compound  symmetry  case  functional  remark  isotropic hyperfine constant a(²⁵Mg) [MHz]  axial component b of the ²⁵Mg hyperfine tensor (A∥ = A_iso + 2b) [MHz]
MgO  Fm-3m  N on O's site next to a vacancy of Mg, charge 0, spin 1/2, about Cs symmetry, nucleus: Mg with 5 O at 2.01 to 2.09 Å, 2.82 Å from the atom with the most spin  PBEsol on HSE06 geometries  this charge is never the stable one; the isotropic part lacks core polarization  -0.49  -0.28